At the r2SCAN meta-GGA level, a H interstitial (Hᵢ) in Mo₇TaGe₈Si₈ (space group No. 99) shows a binding energy (BE) of one additional H atom of -0.56 eV, a lattice volume expansion due to a single hydrogen interstitial of 2.7 Å³ and a Δμ_tot of the cell upon incorporation of a single H atom of 0.00 Bohr magnetons.